Calculated properties

With HSE06, we obtain for CdSnS₂ (P6₃mc) a formation energy of -0.48 eV atom⁻¹.

Calculations on a Mg substitutional on W in WV₂O₆ (P4₂/mnm) (1 in 4) with PBEsol yield a mean density of states in a window of roughly ±0.4 eV centred on E_F of 0.472 states/eV per atom, a degree of spin polarisation around E_F of 59.30 %, a total spin magnetic moment of the cell of 11.72 μB and a maximum site-projected spin moment of 1.242 μB.

Calculations on a Sb substitutional on Se in K₅CoSeO₂ (P4/mmm) (1 in 4) with GAM (remark: doubtful: it includes the strain energy of another functional's geometry) yield a ΔE_sub of 2.00 eV.

Calculations on a Fe substitutional on Cr (next to 3 Al and 9 Cr) in Cr₅Al₈ (R3m) (1 in 10) with PBEsol yield a mean density of states in a window of roughly ±0.4 eV centred on E_F of 0.779 states/eV per atom, a degree of spin polarisation around E_F of -2.40 %, a total spin magnetic moment of the cell of 3.981 μB and a maximum site-projected spin moment of 0.921 μB.

With PBEsol, we obtain for the (101̄1) surface of Ti₂In₂N (R3̄m) (8.1 Å film) a calculated band gap of 0.00 eV.

Calculations on TiAl3-type Pd₃In with HSE03 yield a mean density of states in a window of roughly ±0.4 eV centred on E_F of 0.313 states/eV per atom.

Calculations on a neutral Hg antisite on the Te site (site 2 of 4) in Cd₂Hg₅Te₇ (I4̄m2) (28-atom cell) with HSE06 yield a calculated gap between the highest occupied and lowest unoccupied levels of 0.041 eV.

With r²SCAN, we obtain for NaMg₂AlSe₄ (I4̄2m) a mean atomic volume of 26.3 Å^3/atom.